Calculated properties

r²SCAN run on Ge7 Ru13 Ti8 (P4/nmm), neutral Ti monovacancy finished: total magnetic moment difference (cell with one vacancy minus perfect cell) = 3.42 Bohr magnetons